Relaxed structures from a DFT study of Mn on In's site at the In core of the 90° Shockley partial in InP (F-43m)

They can include metastable forms and reference structures, such as a clean host or a free molecule. Learned potentials proposed many of the starting structures, and made any amorphous part.

The defect in the dipole's cell (In287MnP288, charge +2, net moment 4 μB), relaxed in r2SCAN:
576
Lattice="20.4103 -20.5032 0.021 22.9027 20.5032 -0.0398 0 0 16.707" pbc="T T T"
In 23.621 -16.656 0.019
P 11.416 -10.679 0.023
In 8.967 -6.366 0.017
In 30.703 -6.421 0.017
P 30.783 -3.857 0.002
P 37.7 -3.927 -0.003
P 8.891 -3.794 0.021
In 3.973 -2.985 0.013
In 1.13 0.427 0.011
P 36.882 2.932 -0.007
P 17.416 6.423 -0.008
P 24.592 6.421 -0.013
P 31.878 6.355 0.037
In 34.304 7.239 -0.007
In 19.816 7.271 -0.014
In 27.015 7.267 -0.004
P 12.651 9.804 -0.017
P 19.835 9.822 -0.003
P 27.055 9.829 -0.008
In 15.046 10.64 0.026
In 22.232 10.688 -0.014
In 29.476 10.685 0.008
P 22.186 13.247 -0.017
P 29.455 13.254 -0.012
In 17.398 14.031 -0.008
In 24.591 14.1 -0.021
P 24.466 16.658 -0.036
In 19.647 17.494 -0.032
P 3.565 -0.444 0.085
In 8.322 0.429 0.059
In 31.862 3.776 0.109
P 15.01 13.184 0.083
In 33.188 -3.083 0.285
P 33.938 -0.614 0.9
P 36.011 -0.628 1.741
In 11.58 0.662 1.924
In 12.669 -6.342 2.039
P 12.747 -3.756 1.958
In 15.252 -2.939 2.039
P 30.044 -0.495 1.998
P 15.675 -0.403 1.996
P 22.928 -0.432 2.041
In 18.13 0.42 2.045
In 25.373 0.447 1.98
In 40.866 0.445 2.044
In 6.755 3.906 2.046
In 9.051 7.31 2.031
P 17.633 -17.511 2.092
In 20.043 -16.651 2.1
P 19.916 -14.098 2.095
P 27.083 -14.056 2.072
In 15.03 -13.279 2.099
In 22.319 -13.242 2.095
P 15.037 -10.698 2.094
P 22.286 -10.685 2.086
P 29.446 -10.659 2.074
In 31.858 -9.883 2.082
In 10.21 -9.785 2.116
In 17.463 -9.836 2.093
In 24.682 -9.818 2.086
P 17.519 -7.266 2.091
P 24.72 -7.264 2.078
P 31.846 -7.349 2.087
P 10.227 -7.194 2.106
In 19.945 -6.413 2.083
In 27.117 -6.414 2.078
P 20.094 -3.851 2.08
P 27.224 -3.858 2.066
P 5.239 -3.816 2.111
In 36.519 -3.14 2.1
In 22.52 -2.974 2.067
In 29.621 -3.035 2.086
In 7.658 -2.923 2.14
In 4.828 0.434 2.137
P 4.404 2.974 2.079
P 18.46 2.971 2.056
P 25.693 2.993 2.053
P 11.393 3.151 2.056
In 35.545 3.712 2.079
In 20.868 3.847 2.061
In 28.153 3.822 2.066
In 13.818 3.935 2.058
P 35.507 6.31 2.069
P 20.989 6.403 2.075
P 28.234 6.389 2.077
P 13.831 6.466 2.075
In 30.67 7.23 2.13
In 16.239 7.268 2.082
In 23.394 7.277 2.075
P 16.243 9.809 2.108
P 23.433 9.837 2.077
P 30.701 9.812 2.096
In 18.637 10.664 2.086
In 25.845 10.695 2.078
P 18.589 13.215 2.089
P 25.818 13.259 2.071
In 20.976 14.086 2.073
In 28.234 14.122 2.077
P 20.848 16.642 2.057
In 23.235 17.509 2.051
P 22.868 20.057 2.057
In 34.228 -6.532 2.218
P 33.03 2.882 2.247
P 7.311 -0.37 2.256
P 34.169 -3.996 2.407
In 32.349 0.415 2.644
P 12.354 -0.493 4.016
In 28.822 0.429 4.031
In 37.095 0.425 3.992
In 11.602 -2.981 4.11
P 26.433 -0.437 4.117
P 39.579 -0.439 4.06
In 21.737 0.437 4.134
P 14.927 3.002 4.142
P 22.054 2.985 4.145
P 36.854 2.967 4.148
In 39.294 3.832 4.132
In 17.328 3.854 4.149
In 24.482 3.854 4.141
P 10.245 6.534 4.132
P 24.453 16.651 4.144
In 19.647 17.525 4.133
P 21.24 -17.524 4.186
In 23.634 -16.66 4.191
P 16.278 -14.112 4.181
P 23.51 -14.108 4.183
In 18.698 -13.254 4.181
In 25.897 -13.243 4.178
P 11.419 -10.691 4.196
P 18.678 -10.693 4.175
P 25.854 -10.695 4.173
In 28.245 -9.857 4.167
In 13.835 -9.792 4.175
In 21.09 -9.836 4.174
P 21.14 -7.277 4.166
P 28.247 -7.319 4.168
P 13.864 -7.204 4.157
In 30.66 -6.584 4.181
In 16.31 -6.378 4.168
In 23.544 -6.405 4.164
In 9.022 -6.276 4.198
P 30.641 -4.063 4.159
P 37.711 -3.901 4.201
P 16.421 -3.804 4.162
P 23.683 -3.848 4.154
P 9.046 -3.662 4.208
In 3.952 -2.991 4.189
In 18.891 -2.979 4.157
In 26.088 -2.983 4.152
P 3.593 -0.442 4.191
P 19.28 -0.434 4.156
In 1.17 0.431 4.16
In 14.737 0.456 4.175
P 29.348 2.947 4.177
P 7.866 3.107 4.165
In 10.218 4.016 4.178
P 31.874 6.346 4.241
P 17.405 6.403 4.171
P 24.601 6.415 4.156
In 34.307 7.223 4.164
In 12.652 7.312 4.159
In 19.806 7.259 4.162
In 27.024 7.274 4.161
P 12.643 9.844 4.167
P 19.829 9.811 4.17
P 27.072 9.843 4.162
In 15.054 10.626 4.204
In 22.226 10.681 4.165
In 29.495 10.716 4.175
P 22.182 13.238 4.161
P 29.503 13.3 4.162
In 17.4 14.048 4.183
In 24.584 14.094 4.157
In 31.846 3.767 4.33
P 15.031 13.161 4.259
In 8.358 0.599 4.421
In 32.927 -3.12 4.485
P 32.25 -0.632 5.123
In 10.842 0.632 5.716
P 30.169 -0.628 5.941
P 36.13 -0.502 6.136
In 40.836 0.43 6.15
P 17.528 -7.259 6.244
In 19.953 -6.411 6.25
P 20.098 -3.851 6.235
In 29.583 -3.122 6.232
In 22.523 -2.977 6.241
P 22.91 -0.433 6.223
In 25.33 0.46 6.225
P 18.471 2.976 6.244
P 25.671 3.003 6.239
P 11.423 3.074 6.194
In 20.886 3.846 6.239
In 13.798 3.917 6.212
In 28.116 3.851 6.236
P 20.992 6.403 6.249
P 13.832 6.452 6.236
In 9.051 7.314 6.237
In 23.399 7.269 6.245
P 25.806 13.24 6.244
In 20.979 14.097 6.246
In 28.219 14.095 6.245
P 20.844 16.655 6.225
In 23.233 17.522 6.229
P 22.875 20.073 6.199
P 17.609 -17.522 6.264
In 20.026 -16.666 6.271
P 19.905 -14.109 6.272
P 27.081 -14.056 6.284
In 22.31 -13.253 6.271
In 15.073 -13.236 6.271
P 15.055 -10.668 6.259
P 22.278 -10.695 6.265
P 29.446 -10.653 6.263
In 31.854 -9.862 6.283
In 10.213 -9.79 6.284
In 17.479 -9.823 6.26
In 24.674 -9.828 6.259
P 24.707 -7.275 6.256
P 31.846 -7.326 6.293
P 10.229 -7.199 6.283
In 27.106 -6.442 6.258
In 12.67 -6.342 6.269
P 5.208 -3.851 6.271
P 27.188 -3.89 6.252
P 12.74 -3.75 6.281
In 15.243 -2.957 6.281
In 36.513 -3.048 6.273
In 7.614 -2.945 6.28
In 4.66 0.429 6.327
In 18.136 0.432 6.272
P 4.385 2.981 6.273
In 35.64 3.837 6.278
In 6.744 3.902 6.279
P 28.223 6.411 6.257
P 35.556 6.397 6.254
In 16.236 7.266 6.261
In 30.656 7.255 6.305
P 16.244 9.808 6.292
P 23.431 9.827 6.251
P 30.696 9.83 6.27
In 18.64 10.657 6.26
In 25.844 10.679 6.251
P 18.599 13.205 6.262
In 34.24 -6.521 6.362
P 7.048 -0.44 6.368
P 15.662 -0.407 6.366
P 33.217 2.937 6.429
P 34.194 -3.979 6.481
In 33.847 0.463 6.818
P 10.688 -0.431 8.092
P 26.624 -0.427 8.239
In 29.118 0.437 8.181
In 37.372 0.401 8.17
In 28.269 -9.798 8.347
P 21.138 -7.267 8.343
P 13.896 -7.249 8.334
P 28.301 -7.249 8.35
In 16.336 -6.417 8.342
In 23.546 -6.399 8.344
P 16.48 -3.856 8.33
P 23.691 -3.837 8.332
In 18.929 -3.001 8.333
In 26.098 -2.956 8.332
In 11.293 -2.947 8.283
P 19.349 -0.462 8.314
P 39.763 -0.453 8.285
In 21.76 0.442 8.311
P 36.882 2.932 8.346
P 7.937 2.992 8.342
P 22.062 2.988 8.329
P 29.381 2.977 8.303
P 14.948 3.139 8.334
In 39.298 3.845 8.327
In 10.276 3.936 8.286
In 17.369 3.898 8.335
In 24.483 3.867 8.33
P 17.426 6.438 8.349
P 24.593 6.421 8.34
P 10.252 6.47 8.309
In 34.304 7.237 8.347
In 12.651 7.28 8.325
In 19.826 7.281 8.34
In 27.016 7.265 8.349
P 12.649 9.813 8.336
P 27.052 9.826 8.345
In 22.236 10.692 8.34
P 22.186 13.249 8.336
P 29.446 13.245 8.342
In 17.398 14.032 8.346
In 24.591 14.101 8.333
P 24.463 16.658 8.318
In 19.648 17.495 8.322
P 21.224 -17.525 8.364
In 23.614 -16.655 8.375
P 16.283 -14.099 8.364
P 23.51 -14.098 8.363
In 18.702 -13.246 8.362
In 25.887 -13.194 8.356
P 11.415 -10.682 8.377
P 18.676 -10.684 8.353
P 25.872 -10.648 8.351
In 13.842 -9.823 8.355
In 21.09 -9.829 8.352
In 8.957 -6.38 8.373
In 30.703 -6.421 8.37
P 30.784 -3.856 8.356
P 37.7 -3.925 8.35
P 8.868 -3.813 8.377
In 3.969 -2.985 8.369
P 3.561 -0.444 8.438
In 1.127 0.426 8.365
In 8.24 0.433 8.434
P 31.878 6.354 8.39
P 19.838 9.83 8.351
In 15.046 10.642 8.38
In 29.473 10.678 8.361
P 15.01 13.186 8.437
In 14.635 0.634 8.469
In 31.861 3.775 8.462
In 33.188 -3.083 8.638
P 33.938 -0.613 9.253
In 11.939 0.639 10.005
P 36.011 -0.628 10.095
P 12.747 -3.75 10.302
In 25.385 0.449 10.329
P 17.632 -17.511 10.447
P 19.915 -14.098 10.45
P 27.081 -14.056 10.428
P 15.037 -10.699 10.449
P 22.285 -10.685 10.44
P 29.445 -10.659 10.429
In 31.856 -9.88 10.437
In 17.465 -9.841 10.444
In 24.681 -9.816 10.441
P 17.522 -7.273 10.44
P 24.718 -7.262 10.432
P 31.845 -7.347 10.441
In 19.947 -6.418 10.434
In 27.116 -6.411 10.433
In 12.67 -6.338 10.392
P 20.1 -3.855 10.429
P 27.222 -3.855 10.42
In 15.262 -2.976 10.396
In 22.525 -2.973 10.418
In 29.621 -3.034 10.44
P 15.839 -0.459 10.421
P 30.041 -0.493 10.351
P 22.944 -0.432 10.386
In 18.248 0.436 10.407
In 40.868 0.445 10.4
P 4.397 2.974 10.435
P 18.49 2.985 10.421
P 25.697 2.995 10.407
P 11.419 3.095 10.389
In 35.545 3.712 10.432
In 28.156 3.824 10.42
In 6.749 3.905 10.404
In 20.895 3.857 10.42
In 13.789 3.982 10.432
P 35.506 6.309 10.423
P 20.998 6.411 10.429
P 28.236 6.39 10.431
P 13.838 6.501 10.432
In 9.05 7.31 10.385
In 16.25 7.28 10.441
In 23.402 7.282 10.43
P 23.435 9.84 10.431
P 30.702 9.813 10.449
In 18.641 10.67 10.441
In 25.847 10.696 10.433
P 18.591 13.22 10.443
P 25.816 13.258 10.425
In 20.978 14.089 10.428
In 28.232 14.12 10.433
P 20.848 16.644 10.412
In 23.235 17.511 10.407
P 22.871 20.059 10.416
In 20.041 -16.651 10.456
In 15.03 -13.28 10.454
In 22.318 -13.241 10.45
In 10.212 -9.784 10.47
P 10.229 -7.194 10.458
P 5.234 -3.82 10.466
In 36.519 -3.14 10.454
In 7.652 -2.928 10.501
In 4.808 0.432 10.502
In 30.672 7.23 10.484
P 16.248 9.819 10.462
In 34.228 -6.531 10.572
P 7.278 -0.381 10.633
P 33.03 2.882 10.601
P 34.169 -3.995 10.761
In 32.347 0.415 10.997
P 12.381 -0.457 12.276
In 37.095 0.425 12.345
P 39.579 -0.438 12.414
In 28.821 0.43 12.386
P 21.24 -17.524 12.542
In 23.634 -16.66 12.549
P 16.278 -14.112 12.536
P 23.509 -14.108 12.539
In 18.697 -13.253 12.536
In 25.897 -13.243 12.533
P 18.677 -10.692 12.53
P 25.853 -10.694 12.527
In 28.245 -9.856 12.522
In 13.834 -9.788 12.529
In 21.089 -9.835 12.528
P 21.139 -7.275 12.521
P 28.247 -7.318 12.522
P 13.864 -7.2 12.51
In 30.66 -6.584 12.536
In 16.315 -6.391 12.521
In 23.543 -6.402 12.519
P 30.64 -4.062 12.513
P 16.436 -3.824 12.514
P 23.682 -3.845 12.509
In 3.953 -2.992 12.546
In 18.903 -2.985 12.509
In 26.087 -2.98 12.507
In 11.628 -2.933 12.458
P 19.349 -0.447 12.518
P 26.432 -0.434 12.474
In 1.171 0.432 12.523
In 14.764 0.434 12.535
In 21.786 0.439 12.493
P 29.349 2.948 12.532
P 14.932 2.992 12.475
P 22.066 2.989 12.508
P 36.853 2.967 12.502
P 7.878 3.098 12.512
In 39.294 3.832 12.487
In 17.326 3.851 12.511
In 24.491 3.858 12.499
In 10.238 3.992 12.492
P 17.41 6.402 12.525
P 24.606 6.419 12.512
P 10.251 6.518 12.474
In 34.307 7.224 12.518
In 12.65 7.319 12.519
In 19.808 7.26 12.518
In 27.028 7.277 12.516
P 12.641 9.849 12.523
P 19.831 9.812 12.524
P 27.076 9.847 12.516
In 22.228 10.682 12.52
In 29.499 10.721 12.529
P 22.182 13.239 12.515
P 29.509 13.305 12.514
In 17.4 14.049 12.538
In 24.585 14.095 12.511
P 24.453 16.651 12.499
In 19.647 17.526 12.488
P 11.419 -10.69 12.55
In 9.03 -6.265 12.551
P 37.711 -3.9 12.555
P 9.066 -3.652 12.557
P 3.593 -0.443 12.564
P 31.875 6.347 12.596
In 15.054 10.628 12.559
P 15.031 13.163 12.613
In 31.846 3.768 12.684
In 32.926 -3.119 12.839
In 8.366 0.587 12.774
P 32.248 -0.631 13.477
In 10.883 0.663 13.996
P 30.168 -0.628 14.296
P 36.129 -0.502 14.49
In 40.835 0.431 14.505
P 11.435 3.094 14.532
P 17.609 -17.521 14.619
In 20.026 -16.665 14.627
P 19.905 -14.108 14.627
P 27.085 -14.06 14.635
In 22.31 -13.252 14.626
In 15.072 -13.234 14.625
P 15.054 -10.666 14.613
P 22.277 -10.694 14.619
P 29.448 -10.66 14.613
In 31.854 -9.862 14.64
In 10.216 -9.783 14.638
In 17.479 -9.822 14.616
In 24.673 -9.827 14.612
P 17.527 -7.259 14.604
P 24.706 -7.274 14.61
P 31.846 -7.326 14.648
P 10.235 -7.191 14.635
In 19.952 -6.409 14.606
In 27.106 -6.441 14.613
In 12.673 -6.321 14.62
P 20.099 -3.85 14.594
P 27.187 -3.889 14.606
P 5.217 -3.848 14.624
P 12.753 -3.727 14.631
In 29.581 -3.122 14.586
In 22.523 -2.975 14.598
In 36.512 -3.048 14.627
In 7.628 -2.948 14.628
In 15.266 -2.946 14.627
P 22.917 -0.433 14.599
In 18.16 0.417 14.602
In 25.334 0.462 14.589
P 4.395 2.98 14.625
P 18.465 2.97 14.604
P 25.673 3.004 14.598
In 20.874 3.844 14.596
In 35.639 3.837 14.632
In 6.756 3.898 14.623
In 13.824 3.901 14.564
In 28.118 3.854 14.592
P 13.837 6.443 14.584
P 20.992 6.401 14.604
P 28.225 6.413 14.612
P 35.556 6.397 14.608
In 9.057 7.305 14.58
In 16.235 7.267 14.613
In 23.399 7.269 14.6
P 16.245 9.808 14.644
P 23.432 9.828 14.606
P 30.699 9.834 14.624
In 18.64 10.656 14.613
In 25.845 10.681 14.605
P 18.599 13.205 14.616
P 25.809 13.242 14.598
In 20.979 14.096 14.6
In 28.223 14.098 14.598
P 20.845 16.655 14.579
In 23.233 17.521 14.584
P 22.872 20.072 14.557
In 34.239 -6.521 14.716
P 7.075 -0.443 14.737
P 15.714 -0.419 14.692
In 4.682 0.429 14.692
In 30.658 7.259 14.66
P 34.193 -3.98 14.834
P 33.217 2.938 14.783
In 33.846 0.463 15.171
P 10.858 -0.368 16.463
In 29.117 0.437 16.537
In 37.37 0.401 16.523
In 11.32 -2.921 16.648
P 39.76 -0.454 16.638
P 26.624 -0.428 16.602
In 10.27 3.943 16.615
P 21.229 -17.524 16.717
P 16.282 -14.098 16.717
P 23.513 -14.099 16.715
In 18.701 -13.244 16.716
In 25.889 -13.196 16.705
P 18.675 -10.682 16.709
P 25.873 -10.649 16.702
In 13.842 -9.817 16.707
In 21.089 -9.827 16.707
In 28.271 -9.803 16.698
P 21.136 -7.265 16.7
P 28.302 -7.253 16.702
P 13.894 -7.242 16.684
In 16.334 -6.407 16.7
In 23.545 -6.399 16.699
P 16.476 -3.848 16.693
P 23.689 -3.837 16.689
In 18.924 -2.994 16.689
In 26.096 -2.956 16.687
P 19.325 -0.455 16.686
In 21.738 0.44 16.678
Mn 14.961 0.656 16.681
P 7.945 2.985 16.692
P 14.915 3.035 16.674
P 22.054 2.986 16.685
P 29.381 2.977 16.659
In 39.298 3.846 16.681
In 17.308 3.881 16.683
In 24.476 3.867 16.685
P 10.256 6.474 16.661
In 12.661 7.27 16.675
